strained cells' levels (r2SCAN, without spin-orbit coupling) predicts that olivine-type calcium orthogermanate has a deformation potential Ξ of the conduction band of 1.6 eV.
strained cells' levels (r2SCAN, without spin-orbit coupling) predicts that GaRbSbH in P3m1 (temperature: 300, bands: hse06, carriers: electrons, doping: 19) has a deformation potential Ξ of the conduction band of 6.4 eV.
strained cells' levels (r2SCAN, without spin-orbit coupling) predicts that Tl3SCl in C2/m has a deformation potential Ξ of the conduction band of 1.2 eV.